DFT results

At the r²SCAN level, the (100) face of strontium osmium oxide (Sr7Os4O19) (C2/m) (2 O termination above Sr) shows a mean tensile surface stress (τ_11 + τ_22)/2 of 0.1 N/m.
According to r²SCAN, B3C2Nb4(110) (Cmcm) (Nb termination above Nb and C) has a mean tensile surface stress (τ_11 + τ_22)/2 of 1.3 N/m.
At the r2SCAN+rVV10 level, ordered Sr0.5Ca0.5Se(10-14) (R-3m) (SrCaSe2 termination above SrCaSe2) shows a mean tensile surface stress (τ_11 + τ_22)/2 of 0.9 N/m.
According to r²SCAN, BrF3RbSb(010) (P-1) (F termination above Sb) has a mean tensile surface stress (τ_11 + τ_22)/2 of 0.4 N/m.
At the r²SCAN level, the (10-11) surface of HfTi2C2 (R-3m) (ending in half a plane of Hf over Ti) shows a mean tensile surface stress (τ_11 + τ_22)/2 of 0.7 N/m.
According to r²SCAN, the (100) face of tantalum zinc nitride (Ta3Zn2N) (P4132) (half a plane of TaN termination above Zn) has a mean tensile surface stress (τ_11 + τ_22)/2 of 2.3 N/m.
According to r2SCAN+rVV10, the (10-10) surface of La2PdSb2 (P63mc) (ending in Sb (out of La2Sb) over 2 La (out of La2Sb) and Pd2Sb2) has a mean tensile surface stress (τ_11 + τ_22)/2 of 0.6 N/m.
According to r²SCAN, Si2TeZr5(001) (I4/mcm) (half a plane of Te termination above 2 Zr) has a mean tensile surface stress (τ_11 + τ_22)/2 of 1.0 N/m.
At the r²SCAN level, the (103) face of lutetium palladium silicide (LuPd2Si2) (I4/mmm) (Pd termination above Si) shows a mean tensile surface stress (τ_11 + τ_22)/2 of 1.3 N/m.
According to r²SCAN, BS2Se3Y6(10-1) (C2/m) (Y termination above Y4BSe3S2) has a mean tensile surface stress (τ_11 + τ_22)/2 of 1.4 N/m.
According to r²SCAN, the (0001) face of Fe-Al compound Fe2Al (P-3m1) (half a plane of Al termination above Fe) has a mean tensile surface stress (τ_11 + τ_22)/2 of 0.7 N/m.
According to r²SCAN, the (110) face of Fe3O4 (iron(II,III) oxide) (Imma) (half a plane of Fe termination above Fe2O4) has a mean tensile surface stress (τ_11 + τ_22)/2 of 0.7 N/m.
According to r²SCAN, the (100) face of Mg-Ti-Zn compound Mg5TiZn6 (Cmmm) (Mg5TiZn6 termination above Mg5TiZn6) has a mean tensile surface stress (τ_11 + τ_22)/2 of 1.7 N/m.
According to r²SCAN, the (100) face of tantalum nickel phosphide (Ta5Ni4P4) (I4/m) (P termination above Ta) has a mean tensile surface stress (τ_11 + τ_22)/2 of 3.2 N/m.
According to r²SCAN, D019 Co3Mo(0001) (Co3Mo termination above Co3Mo) has a mean tensile surface stress (τ_11 + τ_22)/2 of 1.9 N/m.
According to r²SCAN, the (001) face of Ca-Rh-In compound CaRhIn4 (Pmma) (Ca termination above 2 In) has a mean tensile surface stress (τ_11 + τ_22)/2 of 1.4 N/m.
At the r²SCAN level, the (110) face of Gd-Fe-Al compound GdFe4Al8 (I4/mmm) (half a plane of Fe termination above 2 Al) shows a mean tensile surface stress (τ_11 + τ_22)/2 of 0.6 N/m.
At the r2SCAN+U+rVV10 level, the (01-1) face of sodium molybdenum chloride (NaMo6Cl13) (P-1) (Na (out of NaCl) termination above Cl (out of NaCl) and Cl) shows a mean tensile surface stress (τ_11 + τ_22)/2 of -0.1 N/m.
At the r²SCAN level, the (01-12) face of hafnium molybdenum carbide (Hf3MoC4) (R-3m) (half a plane of C termination above half a plane of Hf, half a plane of C and HfMo) shows a mean tensile surface stress (τ_11 + τ_22)/2 of 0.6 N/m.
At the r²SCAN level, the (0001) face of silver copper aluminum oxide (AgCuAl2O4) (P-6m2) (half a plane of Ag termination above O) shows a mean tensile surface stress (τ_11 + τ_22)/2 of 1.7 N/m.
According to r²SCAN, the (100) surface of Ti2In5 (P4/mbm) (ending in half a plane of In over In and Ti) has a mean tensile surface stress (τ_11 + τ_22)/2 of 1.2 N/m.
At the r²SCAN level, the (010) face of Ca-Ag compound CaAg (Cmcm) (Ca termination above Ag) shows a mean tensile surface stress (τ_11 + τ_22)/2 of 0.5 N/m.
According to r2SCAN+rVV10, P2Pb3S8(100) (P213) (S (out of 3 S) termination above S, Pb, 2 S (out of 3 S) and P) has a mean tensile surface stress (τ_11 + τ_22)/2 of 0.0 N/m.
According to r²SCAN, CCr3Ge(130) (Cmcm) (Ge termination above 3 Cr) has a mean tensile surface stress (τ_11 + τ_22)/2 of 2.7 N/m.
At the r²SCAN level, high-pressure delta-vanadium pentoxide(001) (O termination above O) shows a mean tensile surface stress (τ_11 + τ_22)/2 of 2.1 N/m.
According to r²SCAN, the (0001) surface of Ca2CuZn2P3 (P63/mmc) (ending in Zn over P) has a mean tensile surface stress (τ_11 + τ_22)/2 of 0.8 N/m.
According to r2SCAN+rVV10, the (110) surface of rock-salt HgTe (Fm-3m) (ending in half a plane of HgTe over HgTe) has a mean tensile surface stress (τ_11 + τ_22)/2 of 0.7 N/m.
According to r²SCAN, the (001) surface of SrNbO3 (Pnma) (ending in 2 O over O) has a mean tensile surface stress (τ_11 + τ_22)/2 of 0.6 N/m.
At the r2SCAN+rVV10 level, ordered Cd0.5Zn0.5Te0.75Se0.25(101) (C2) (Cd2Zn2Te3Se termination above Cd2Zn2Te3Se) shows a mean tensile surface stress (τ_11 + τ_22)/2 of 0.3 N/m.
According to r²SCAN, the (111) face of Tm-Zn compound TmZn (Pm-3m) (half a plane of Zn termination above Tm) has a mean tensile surface stress (τ_11 + τ_22)/2 of 1.4 N/m.
According to r²SCAN, the (100) face of erbium nickel boride (ErNiB4) (Pbam) (B termination above B, ErNiB, B, B, ErNiB, B, B, B and B) has a mean tensile surface stress (τ_11 + τ_22)/2 of 1.5 N/m.
At the r2SCAN+rVV10 level, the (10-11) face of barium zinc bismuth oxide (Ba2Zn2Bi2O) (P63/mmc) (half a plane of BaZn2 termination above O) shows a mean tensile surface stress (τ_11 + τ_22)/2 of 0.1 N/m.